crystal	space group	system	method	remark	result
Zr₂NbBi (110) surface	P4/mmm	15.5 Å film	r2SCAN+SOC	-	work function Φ 4.05 eV
SiGe	P2₁/m	Ge_Si× (next to 3 Ge and 1 Si), 48-atom cell, Ge-rich	PET-OMat-S (machine-learned potential)	-	E_f 0.02 eV
MoIr₃Al₂ (110) surface	P4/mmm	6.1 Å film	r2SCAN+SOC	-	surface formation energy 2.68 J/m²
Au2Ga2Sn	P63/mmc	(0001) surface, 12.8 Å film	rev-vdW-DF2	doubtful	density of electronic states g(E) within roughly 0.2 eV on either side of the Fermi level 0.436 states/eV per atom
Y₆ScAlN₈	R3̄m	Al_N× (site 2 of 4), 48-atom cell	r2SCAN+D3(BJ)	doubtful: the moment doesn't fit the electron count, so bands are partly filled on this k-mesh	cell spin magnetic moment 1.742 μB; maximum local spin moment 0.431 μB
Ti₈NiIrCo₂	I4/mmm	-	PET-OMat-S (machine-learned potential)	-	bulk elastic modulus 148 GPa
Rh₅AgIn₄ (101) surface	P4/mmm	12.5 Å film	HSE06	-	work function Φ 3.82 eV
La₄Ga₂Al (101̄1) surface	R3̄m	13.3 Å film	HSE06	-	density of electronic states g(E) within roughly 0.2 eV on either side of the Fermi level 0.585 states/eV per atom
Al₄AsSb₃	I4̄2m	As_Al× (site 2 of 2), 32-atom cell, from the pure elements	r2SCAN+rVV10	-	E_f 1.86 eV
ScZrTe	P4/nmm	(001) surface, 7.9 Å film	r2SCAN	-	work function Φ 2.73 eV
Sr₂CuFeO₃S (100) surface	P4/nmm	7.7 Å film	HSE03	doubtful: this k-mesh is coarse for a metal	ionization potential (IP) 3.91 eV
Ti2PdN	P63/mmc	(11-20) surface, 7.4 Å film	r2SCAN+D3(BJ)-ATM	-	work function Φ 3.49 eV
Pt₆AgSn	P4/mmm	Li_Ag, 1 in 4	mBEEF	doubtful: it includes the strain energy of another functional's geometry	energy of substitution -2.19 eV
CoSb₂O₆ (cobalt antimonate)	P3̄1m	(101̄1) face, 9.4 Å film	MACE-MPA-0 (machine-learned potential)	not the ground state	surface formation energy 0.79 J/m²
Ge7C	P-43m	-	r2SCAN	-	density of electronic states g(E) within roughly 0.4 eV on either side of the Fermi level 0.076 states/eV per atom
In₆NSb₃As₂	Cm	-	MS-PBEl	-	density of electronic states g(E) within roughly 0.4 eV on either side of the Fermi level 0.124 states/eV per atom
Zr₄Sn₄Fe₂CoNi	P4	-	PBEsol+DMFT	-	maximum dynamically screened moment of a d shell in the paramagnetic state 0.799 μB; largest instantaneous d-shell magnetic moment 1.892 μB; quasiparticle mass renormalization 1.661
CaPdCuGa₂ (100) surface	I4̄m2	4.2 Å film	LDA	-	surface formation energy 1.17 J/m²
MgSn₃Zn₂O₆	Pmm2	Va_Sn× (site 1 of 2), 24-atom cell	vdW-DF-cx	-	computed largest energy gap near the Fermi level 0.827 eV; computed gap between the highest occupied and lowest unoccupied levels 0.000 eV
WPt₆Ni	P4/mmm	Va_Pt× (next to 8 Pt and 4 W), 32-atom cell	vdW-DF	-	density of electronic states g(E) within roughly 0.4 eV on either side of the Fermi level 1.084 states/eV per atom; spin polarization P close to the Fermi level -9.29 %; maximum local spin moment 0.263 μB
L12 CrNi₃	-	-	HSE06	-	density of electronic states g(E) within roughly 0.4 eV on either side of the Fermi level 0.590 states/eV per atom; spin polarization P close to the Fermi level 20.12 %; maximum local spin moment 3.169 μB
MnCo2Al	Fm-3m	-	MACE-MPA-0 (machine-learned potential)	-	cell volume per atom 11.7 A^3/atom
TiNiGe	P4/nmm	Ti_Ni×, 24-atom cell, from the pure elements	LDA	-	E_f 0.82 eV
K₆Fe₂O₅	Cm	Va_O× (site 3 of 3), 26-atom cell	PBEsol+DMFT	-	maximum dynamically screened moment of a d shell in the paramagnetic state 3.859 μB; largest instantaneous d-shell magnetic moment 3.920 μB